Calculated properties

## the gas-phase abstraction NbF5 + SiCl3 → NbF4 + SiCl3F
transition-state theory with Eckart tunneling on PW6B95-D3(BJ)//ωB97X-D3(BJ) results
remark: not checked against measurements
log₁₀[k∞(100 °C)/(cm³ molec⁻¹ s⁻¹)]: -15.5
log₁₀[k∞(200 °C)/(cm³ molec⁻¹ s⁻¹)]: -15.4
log₁₀[k∞(300 °C)/(cm³ molec⁻¹ s⁻¹)]: -15.4
log₁₀[k∞(400 °C)/(cm³ molec⁻¹ s⁻¹)]: -15.3

## monoclinic HfO2 (P2_1/c), W-vacancy pair (W_Hf–Vac_O), in its lowest form at each charge
DFT (r2SCAN) results
remark: the supercell may bias an open shell's anisotropy; not checked against measurements
lowest of the three principal elastic dipole components, charge +1, Fermi level pinned to the VBM (positive = lattice dilation): -9.0 eV
intermediate principal double-force moment of the defect (elastic dipole, positive = expansive), charge +1, Fermi level at the top of the valence band: -8.1 eV
maximum eigenvalue of the elastic dipole tensor Pij for q = +1 and EF = E_VBM (positive = expansive): -3.2 eV

## gas-phase ion-pair formation e⁻ + TiCl2(NEtMe) → TiCl(NEtMe)⁺ + Cl⁻ + e⁻
r²SCAN-D4//ωB97X-D3(BJ) results
remark: not checked against measurements
thermodynamic threshold (T = 0 K): 7.63 eV

## H-decorated O vacancy near the interface of amorphous Al2O3 on amorphous SiO2, 0.6 Å into the amorphous Al2O3 from interface 1
HISS results
remark: one site in one model; a metastable level in HSE06; includes a wider rearrangement of the stack; the same calculation in HSE06 missed its lab check
Fermi level above the amorphous Al2O3 VBM at which charge states 0 and -1 have equal formation energy: 4.45 eV